DFT results

At the r²SCAN+rVV10 level, Pca2₁ HfO2 with Y on 3.12% and P on 3.12% of the cation sites (stress-free, one quasi-random Hf30YPO64 cell) shows an effective number of nearest neighbors of Y of 6.7, a mean Y bond length of 2.262 Å, an effective number of nearest neighbors of Hf of 6.6, a mean Hf bond length of 2.125 Å, an effective number of nearest neighbors of P of 4.0 and a mean P bond length of 1.570 Å.
According to r²SCAN+rVV10, Pca2₁ HfO2 with Y on 9.38% and V on 9.38% of the cation sites (stress-free, one quasi-random Hf26Y3V3O64 cell) has an effective number of nearest neighbors of Y of 6.6, a mean Y bond length of 2.262 Å, an effective number of nearest neighbors of Hf of 6.3, a mean Hf bond length of 2.115 Å, an effective number of nearest neighbors of V of 4.7 and a mean V bond length of 1.835 Å.